r2SCAN+rVV10 gives the (10-4) surface of Sr2SiTe2S2 (P21/m) (ending in Sr0.5Te0.5 (out of Sr2SiTe2S2) over half a plane of Sr2SiTe2S2, Sr1.5SiTe1.5S2 (out of Sr2SiTe2S2) and Sr2SiTe2S2) an outer atoms move out from slab middle (Sr) of -0.37 Å and an outer atoms move out from slab middle (Te) of 0.04 Å.
r2SCAN+rVV10 predicts that the (103) surface of Sr₂Sb (I4/mmm, No. 139) (top layer half a layer of Sr, then Sr and Sb) has an outer atoms move out from slab middle (Sr) of 0.54 Å.
r²SCAN predicts that the (001) surface of Mo₅B₂P (I4/mcm, No. 140) (top layer half a layer of P, then 2 Mo) has an outer atoms move out from slab middle (P) of -0.10 Å.
r²SCAN predicts that the (101) surface of ordered YMg₀.₂Zn₀.₈ (P4/mmm, No. 123) (top layer YZn, then YZn and YMg) has an outer atoms move out from slab middle (Y) of -0.13 Å and an outer atoms move out from slab middle (Zn) of -0.11 Å.
r²SCAN gives the (100) surface of half-Heusler MgCuSb (top layer half a layer of Cu, then MgSb) an outer atoms move out from slab middle (Cu) of -0.56 Å.
r2SCAN+U+rVV10 gives the (001) surface of MnSb₂F₁₂ (P-1, No. 2) (top layer F, then F, F and Sb) an outer atoms move out from slab middle (F) of 0.01 Å.
r²SCAN gives the (110) surface of tetragonal AIS (top layer AgInS₂, then AgInS₂) an outer atoms move out from slab middle (Ag) of -0.57 Å and an outer atoms move out from slab middle (In) of -0.53 Å.
r²SCAN gives the (001) surface of scandium monocarbide (Pnma, No. 62) (top layer Sc, then 2 C, Sc and Sc) an outer atoms move out from slab middle (Sc) of -0.09 Å.
r²SCAN predicts that the (132) surface of Sr₁₃Rh₂ (P-1, No. 2) (top layer 2 Sr, then Sr₉Rh₂) has an outer atoms move out from slab middle (Sr) of -0.14 Å.
r2SCAN+rVV10 gives the (001) surface of C12H8Ca2O6 (P21/c) (ending in H2O (out of C2H2O) over CaC2H, C, 2 C (out of C2H2O) and CO2) an outer atoms move out from slab middle (O) of -0.04 Å and an outer atoms move out from slab middle (H) of 0.00 Å.
r2SCAN+rVV10 predicts that the (110) surface of BiPtTe (P2₁3, No. 198) (top layer Bi, then BiPt₂Te) has an outer atoms move out from slab middle (Bi) of -0.50 Å.
r²SCAN predicts that the (010) surface of ordered Ba₁.₅Ca₀.₅Si (Ibam, No. 72) (top layer Ba, then Si) has an outer atoms move out from slab middle (Ba) of -0.07 Å.
r2SCAN+rVV10 gives the (100) surface of C4H4CdN4O6 (P21/c) (ending in half a plane of O over N, O, O, O, H, H, half a plane of O and H) an outer atoms move out from slab middle (O) of -0.79 Å.
r2SCAN+rVV10 gives the (100) surface of cesium tetrathiomolybdate (Pnma, No. 62) (top layer CsS, then CsS₂) an outer atoms move out from slab middle (S) of -0.01 Å and an outer atoms move out from slab middle (Cs) of -0.09 Å.
r²SCAN predicts that the (101) surface of YNb₂Al₄ (I4/mmm, No. 139) (top layer 2 Al, then Nb) has an outer atoms move out from slab middle (Al) of -0.13 Å.
r²SCAN gives the (101) surface of Y₂AlGe₃ (Pnma, No. 62) (top layer Y, then Al and Ge) an outer atoms move out from slab middle (Y) of -0.17 Å.